formula, space group, case, theory, remark, surface energy [J/m²]
TiSi39C40(011) slab, "Pmm2, orthorhombic", -, r²SCAN, may be polar, 3.97
KSbSe2(110) slab, "Cc, monoclinic", -, r2SCAN+rVV10, -, 0.21
ZnThF6(10-14) slab, "R-3m, rhombohedral", -, r²SCAN, -, 0.34
OsGeSi(101) slab, "Cmce, orthorhombic", -, r²SCAN, -, 1.41
Sr4LaPt2(511) slab, "C2/c, monoclinic", -, r²SCAN, -, 0.52
LuRh2In(111) slab, "Fm-3m, cubic", -, r²SCAN, -, 1.87
Ba4AgHgGeSb(01-12) slab, "R3m, rhombohedral", -, r²SCAN, -, 0.46
SiPO3N(101) slab, "P1, triclinic", -, r²SCAN, may be polar, 1.81
ZrTi3N3(201) slab, "Cm, monoclinic", -, r²SCAN, -, 1.91
Ta2MoTcNi2B4(112) slab, "Pmm2, orthorhombic", nonmagnetic calculation, r²SCAN, -, 3.10
Zn3BeB6O13(21-31) slab, "R3m, rhombohedral", -, GGA-PBEsol, may be polar, 1.89
V2Mo3H(103) slab, "I-4m2, tetragonal", -, GGA-PBEsol, -, 3.04
Mo16S31(11-20) slab, "R3m, rhombohedral", -, r2SCAN+rVV10, perhaps lowered by a distortion, 2.10
fischesserite (Ag3AuSe2), -, "(110) slab, same orientation, cut at a different position", r²SCAN, may be polar, 0.46
PtGe2, Fm-3m, (110) surface, r²SCAN, -, 0.78
AcInBiSb, P21/m, (11-1) surface, r²SCAN, perhaps lowered by a distortion, 0.57
Fe5AlSi4(105) slab, "P4/mmm, tetragonal", nonmagnetic calculation, r²SCAN, -, 2.32
Be2GeSiN4(010) slab, "Pmc21, orthorhombic", -, r²SCAN, -, 1.28
Ba2Sn(0001) slab, "P63/mmc, hexagonal", -, r²SCAN, -, 0.53
CaSnTe2, P4/mmm, (114) surface, r2SCAN+rVV10, -, 0.49
Sr8MnGe(0001) slab, "P63/mmc, hexagonal", -, r²SCAN, -, 0.35
SiBAs(130) slab, "Imm2, orthorhombic", -, r²SCAN, -, 1.37
La3BiO7, Cmcm, (101) surface, r²SCAN, -, 0.81
BaSbO3(01-15) slab, "R-3, rhombohedral", -, r²SCAN, perhaps lowered by a distortion, 0.35
sodalite-type Mg4P6N12S(110) slab, -, -, r²SCAN, -, 2.12
RuBe2Si, P4/mmm, (210) surface, GGA-PBEsol, -, 2.10
(SOF3)(BF4), R3m, (01-15) surface, r2SCAN+rVV10, perhaps lowered by a distortion, 0.35
GdBiFe2O6(110) slab, "Pmn21, orthorhombic", -, r²SCAN, -, 0.90
TiPdSn, P-4m2, (111) surface, GGA-PBEsol, may be polar, 1.74
Cs4Pt3S5(0001) slab, "R-3, rhombohedral", -, r²SCAN, -, 0.09
CdGa2SnP4(211) slab, "I-4, tetragonal", -, r2SCAN+rVV10, -, 0.94
NaSnN(01-12) slab, "R3m, rhombohedral", -, r2SCAN+rVV10, may be polar, 1.05